Simulation summary

According to r²SCAN+rVV10, an O atom (bonded to N of the surface) of reacted O3 (split into OH (with H from the slab, on Si), O (on Si) and O (on N)) on β-Si3N4(0001) with 6.0 Si-H and 6.0 NH per nm² (coverage 0.67 per nm²) (remark: other products may be lower) has an interatomic distance of the O-N bond (adsorbate to substrate) of 1.27 angstrom and a z − z(top heavy atom of the adsorbate-free surface) of 1.4 angstrom.